First-principles data

r2SCAN+rVV10 predicts that bcc Mo(110) grown on cubic ScPd3(110) has a work of separation of 4.04 J/m², a shortest distance across of 2.56 Å and a contact potential of 0.0327 eV.

r2SCAN+rVV10 predicts that fcc Ag(100) grown on cubic K2SiF6(111), fit 2 (remark: this method failed a lab check: work of separation) has a work of separation of 0.294 J/m².

r2SCAN+rVV10 predicts that cubic BAs(111)A grown on hexagonal BN(0001), fit 2 has a work of separation of 0.397 J/m², a shortest distance across of 3.35 Å and an interface dipole of 0.353 eV.

r2SCAN+rVV10 predicts that P31c Ge3N4(10-10) on F-43m AlAs(110) has a work of separation of 2.43 J/m², a shortest distance across of 1.83 Å and an interface dipole of 0.110 eV.

r2SCAN+rVV10 predicts that Fm-3m PrH2(111) on R-3m SnSb2Te4(0001) (remark: this method failed a lab check: work of separation) has a work of separation of 1.10 J/m².

r2SCAN+rVV10 predicts that α-Cr2O3(0001) grown on antifluorite Na2Te(111) has a work of separation of 1.10 J/m², a shortest distance across of 2.42 Å and an interface dipole of 1.09 eV.

r2SCAN+rVV10 gives Pm-3m RuAl(100) on Fm-3m TiN(100) a work of separation of 5.40 J/m², a shortest distance across of 2.05 Å and a contact potential of 1.46 eV.

r2SCAN+rVV10 predicts that tetragonal MoO2(001) grown on wurtz-stannite AgCd2GaS4(100) (remark: this method failed a lab check: work of separation) has a work of separation of 1.10 J/m².

r2SCAN+rVV10 predicts that the rock salt-type NaF(110)–Ag(001) interface (remark: this method failed a lab check: a work of adhesion's change between two substrates) has a work of separation of 0.490 J/m², a work of adhesion (at most twice the metal's surface energy) of 0.485 J/m² and a contact angle of 129 degrees.

r2SCAN+rVV10 gives P2/c GdTaO4(001) on F-43m GaAs(110) a work of separation of 0.815 J/m², a shortest distance across of 1.94 Å and an interface dipole of -0.487 eV.

r2SCAN+rVV10 gives fcc Cu(100) grown on cubic ScF3(100) (remark: this method failed a lab check: work of separation) a work of separation of 0.486 J/m².

r2SCAN+rVV10 predicts that F-43m TiCoSb(110) on Fm-3m GeTe(110), fit 4 has a work of separation of 1.66 J/m², a shortest distance across of 2.38 Å and an interface dipole of -0.569 eV.

r2SCAN+rVV10 gives rock-salt NdS(100) grown on half-Heusler YPtSb(100) (remark: this method failed a lab check: work of separation) a work of separation of 1.11 J/m².

r2SCAN+rVV10 gives B2 YAg(100) grown on orthorhombic TiGe2(010), fit 4 a work of separation of 2.59 J/m², a shortest distance across of 2.77 Å and a contact potential of -1.36 eV.

r2SCAN+rVV10 predicts that rutile IrO2(110) grown on cubic BaTe(100) (remark: this method failed a lab check: work of separation) has a work of separation of 1.44 J/m².

r2SCAN+rVV10 gives Cmcm YSi(010) on Fddd TiSi2(111) a work of separation of 2.07 J/m², a shortest distance across of 2.47 Å and a contact potential of -2.12 eV.

r2SCAN+rVV10 gives P63/mmc Ru(0001) on I4122 CdAs2(110), fit 2 (remark: this method failed a lab check: work of separation) a work of separation of 2.81 J/m².

r2SCAN+rVV10 gives the tungsten carbide-type MoC(10−10)–Au(001) interface a work of separation of 2.70 J/m², a work of adhesion (at most twice the metal's surface energy) of 2.70 J/m², a contact angle of 20.5 degrees and a spacing of 1.95 Å.

r2SCAN+rVV10 predicts that trigonal GaPO4(0001) grown on rhombohedral YOF(0001) has a work of separation of 0.757 J/m², a shortest distance across of 1.79 Å and an interface dipole of 0.0719 eV.

r2SCAN+rVV10 gives fergusonite GdNbO4(110) grown on monoclinic BiVO4(11-1) a work of separation of 2.13 J/m², a shortest distance across of 2.36 Å and an interface dipole of -1.16 eV.

r2SCAN+rVV10 gives rhombohedral TlSbTe2(0001) grown on scheelite-type CaZnF4(112) a work of separation of 0.297 J/m², a shortest distance across of 2.65 Å and an interface dipole of -0.704 eV.

r2SCAN+rVV10 gives fcc Pt(100) grown on cubic MgRh2O4(100) (remark: this method failed a lab check: work of separation) a work of separation of 2.24 J/m².

r2SCAN+rVV10 gives cubic LaH2(111) grown on orthorhombic NiSi(001) a work of separation of 2.16 J/m², a shortest distance across of 1.66 Å and a contact potential of -2.01 eV.

r2SCAN+rVV10 predicts that trigonal ZrSe2(0001) grown on hexagonal Sr3GaN3(0001) has a work of separation of 0.606 J/m², a shortest distance across of 3.21 Å and an interface dipole of 1.90 eV.

r2SCAN+rVV10 predicts that trigonal La2O3(01-11) grown on chalcopyrite AgGaTe2(110) has a work of separation of 0.749 J/m², a shortest distance across of 1.85 Å and an interface dipole of -1.60 eV.

r2SCAN+rVV10 predicts that hexagonal Pt2B(10-10) grown on tetragonal AgLaOS(001) (remark: this method failed a lab check: work of separation) has a work of separation of 1.89 J/m².

r2SCAN+rVV10 predicts that Fm-3m Au(110) on F-43m NbFeSb(110) (remark: this method failed a lab check: work of separation) has a work of separation of 2.87 J/m².

r2SCAN+rVV10 gives tetragonal TiAl(101) grown on monoclinic PbTi3O7(001) (remark: this method failed a lab check: work of separation) a work of separation of 1.98 J/m².

r2SCAN+rVV10 predicts that fcc Cu(111) grown on hexagonal Ti2AlC(0001) has a work of separation of 4.23 J/m², a shortest distance across of 2.44 Å and a contact potential of 0.0828 eV.

r2SCAN+rVV10 predicts that tetragonal BaNb4O6(001) grown on γ′-Cu3Al(021) has a work of separation of 1.48 J/m², a shortest distance across of 2.01 Å and a contact potential of -1.65 eV.

r2SCAN+rVV10 gives Fm-3m Ca(110) on Fm-3m LiBr(110), fit 3 (remark: this method failed a lab check: work of separation) a work of separation of 0.701 J/m².

r2SCAN+rVV10 predicts that P42/mnm RuO2(101) on Pbcm TlF(001), fit 2 (remark: this method failed a lab check: work of separation) has a work of separation of 0.862 J/m².